First-principles data

| Crystal | System | Method | Remark | Core-level Rh 3d5/2 binding energy (from the Fermi level, calibrated to one measured line) [eV] | Core-level Rh 3d5/2 binding-energy shift (relative to the substrate's own line) [eV] | Initial-state part of the Rh 3d5/2 shift (relative to the substrate's own line) [eV] | Final-state (screening) part of the Rh 3d5/2 shift (relative to the substrate's own line) [eV] |
|---|---|---|---|---|---|---|---|
| adsorbate-free Rh (111) facet | surface Rh atom (bonded to 9 Rh, and to N of the adsorbate; 0.1 Å above the adsorbate-free surface's top heavy atom; one of 2 alike) beside the adsorbed product of the step NMe2* → MeN=CH2* + H* (earlier: NMe2 is adsorbed alone), adsorbed at a surface density of 1.01 × 10¹⁴ per cm² | r²SCAN ΔSCF on r²SCAN+rVV10 geometries | its lab check passed, but had no case like this; the product may have lower forms | 307.21 | -0.01 | -0.19 | 0.18 |